DFT results

Q: What does DFT-PBEsol give for Fe1 Mn1 Ni1 in I4mm (ε_[001] = +1.5%, uniaxial) (remark: not the ground state)?
A: The computed energy band gap is 0.00 eV.

Q: What does DFT-PBEsol give for Hf2 Nb1 O8 Ti1 in P-42m (-0.75% biaxial strain parallel to (001)) (remark: doubtful: the run may have ended in a false, metastable or unconverged electronic or spin state)?
A: The net magnetization is 0.00 μB/atom.